Calculated properties

Crystal & Case & Theory & Remark & Result \\
\hline
bare Ru(0001) & (1-ethyl-1,4-cyclohexadiene)(ethylbenzene)ruthenium adsorbed on a full inhibitor layer of 3-hexyne (bound by hexyne → C6H9* + ½ H2; 3.2 per nm²), 1.57 nm² cell & transition-state theory on rev-vdW-DF2//r2SCAN+rVV10 & not checked against measurements; with estimated vibrations & log10 of the first-order rate constant for molecular desorption in s⁻¹ at 150 °C 12.4 \\
the reaction N2H4* + Cl* → NH2NH* + HCl* on Rh(111) & - & harmonic transition-state theory on r2SCAN+rVV10//rev-vdW-DF2 & the same calculation in rev-vdW-DF2 missed its lab check on barriers; the slab's lower magnetic state isn't used & log10 of the forward rate constant in s⁻¹ at 200 °C, per site at unit coverages -2.8; log10 of the forward rate constant in s⁻¹ at 300 °C, per site at unit coverages -0.1; log10 of the forward rate constant in s⁻¹ at 400 °C, per site at unit coverages 1.9; lg(k_rev/s⁻¹) at 300 °C, site-normalised, unit coverages 8.4 \\
amorphous phase of InGaZnO₄ (3 K/ps quench) & defect-free, quenched sample 8 & r2SCAN ΔSCF & such values missed their lab check; a learned potential made the glass & change in the average core-level separation E_b(O 1s) − E_b(In 3d) compared with the In₂O₃ crystal 0.00 eV; Δ(ΔBE) vs. crystalline β-Ga₂O₃ (mean O 1s BE minus mean Ga 2p BE) -0.28 eV; change in the average core-level separation E_b(O 1s) − E_b(Zn 2p) compared with the ZnO crystal -0.45 eV \\
organosilicate glass (SiCOH) with 25% of its bridges as Si-CH₂-Si (Si₃₂C₁₆O₄₈H₃₂ model) & reaction Si-C + H2O → Si-OH + H-C of one molecule with one Si-C bond, lowest found in a search over such bonds & rev-vdW-DF2 on r2SCAN+rVV10 geometries & the same calculation in r2SCAN+rVV10 missed its lab check on reaction energies; the glass is a bond-switching model & product-state energy with the free molecule plus empty glass as the zero of energy (negative = more stable) -1.05 eV \\
trigonal lithium niobate & Ru replacing Li & DD-RSH-CAM & less sure for a partly filled d or f shell & (3+/4+) transition level above the valence band 2.61 eV; (3+/4+) transition level below the conduction band 3.68 eV; (2+/3+) triple donor level above the valence band 3.25 eV; (2+/3+) triple donor level below the conduction band 3.05 eV; (+/2+) double donor level above the valence band 3.85 eV; (+/2+) double donor level below the conduction band 2.45 eV \\
InP (F-43m) at a substitutional C doping level of 3.1×10²⁰ cm⁻³ (P-site dopant fraction x = 1.56%) & periodic array of neutral dopants, at the undoped r2SCAN+rVV10 lattice, no spin-orbit coupling & r2SCAN meta-GGA & not checked against measurements & valence-band shift ΔE_v relative to the undoped crystal, aligned at the host cores 0.026 eV; spectral weight retained by the valence band edge 99 %; C character at the top of the valence band 1.7 %; CBM shift upon doping, with host-core alignment -0.031 eV; spectral weight P_Km(k) of the conduction band edge state 98 %; C-projected weight of the conduction-band edge 1.3 % \\
isolated Ru atom dissolved interstitially in a-C:H (H atomic fraction 36%) & mean over cells' lowest sites & r2SCAN+rVV10 on r2SCAN geometries & not checked against measurements; the glass is a bond-switching model; inside a band & (+/2+) double donor level above the valence band -1.06 eV \\
the reaction MoCp(CO)* → Mo(Cp)* + CO* on Mo(321) & - & r2SCAN+rVV10//rev-vdW-DF2 & the same calculation in rev-vdW-DF2 missed its lab check; the barrier may be far too high, as the path may not begin at the reactant's lowest pose & E_a from the adsorbed reactant 0.83 eV \\